According to HSE06, NaGaSe2 [P-3m1] (remark: without LO-TO splitting) has a highest optical phonon frequency at Γ of 251 cm^-1.
At the HSEsol level, CaCu5-type SrPt5 (under biaxial strain of +2.4% in the (10-10) plane) (remark: without LO-TO splitting) shows a highest optical phonon frequency at Γ of 220 cm^-1.
At the PET-OMAD-S (machine-learned potential) level, Rb2NaCaF6 [Fm-3m] (remark: without LO-TO splitting) shows a highest optical phonon frequency at Γ of 410 cm^-1.
At the r2SCAN+rVV10 level, TiSnTe4 [P3m1] (under biaxial strain of +1.5% in the (0001) plane) (remark: without LO-TO splitting) shows a highest optical phonon frequency at Γ of 228 cm^-1.
At the r2SCAN level, Y2LuAlO6 [R-3] (under biaxial strain of +1% in the (10-10) plane) (remark: without LO-TO splitting) shows a highest optical phonon frequency at Γ of 683 cm^-1.
According to PET-OMat-S (machine-learned potential), Ni2Co3Pd [P-6m2] (under biaxial strain of -1% in the (11-20) plane) (remark: without LO-TO splitting) has a highest optical phonon frequency at Γ of 294 cm^-1.
According to PBEsol, Ti3Cu4 [I4/mmm] (+1% biaxial strain in the (001) plane) (remark: without LO-TO splitting) has a highest optical phonon frequency at Γ of 318 cm^-1.
At the HSE06+D3 level, C3S2 [Cmce] (under 0.5 GPa) (remark: without LO-TO splitting) shows a highest optical phonon frequency at Γ of 2233 cm^-1.
According to PBEsol, Cd3STe2 [Cmc21] (remark: without LO-TO splitting) has a highest optical phonon frequency at Γ of 269 cm^-1.
At the PBEsol level, Na2B2ZrO6 [R-3m] (remark: without LO-TO splitting) shows a highest optical phonon frequency at Γ of 1229 cm^-1.
According to r2SCAN, Mg2ZnO3 [C2/m] (remark: without LO-TO splitting) has a highest optical phonon frequency at Γ of 567 cm^-1.
According to r2SCAN, WRuCoNi [Pmmm] (remark: without LO-TO splitting) has a highest optical phonon frequency at Γ of 268 cm^-1.
According to SevenNet-l3i5 (machine-learned potential), Y3Co2Ga [P4/mmm] (constrained to the Sc3Co2Ga lattice) (remark: without LO-TO splitting) has a highest optical phonon frequency at Γ of 216 cm^-1.
According to HSE06, Pd2Sn3 [P-3m1] (constrained to the Pd2Ga3 lattice) (remark: without LO-TO splitting) has a highest optical phonon frequency at Γ of 265 cm^-1.
According to PET-OMAD-S (machine-learned potential), SrAu2Al3 [P6/mmm] (remark: without LO-TO splitting) has a highest optical phonon frequency at Γ of 352 cm^-1.
At the PBEsol level, Ba4HfGe3O12 [P4/mmm] (remark: without LO-TO splitting) shows a highest optical phonon frequency at Γ of 766 cm^-1.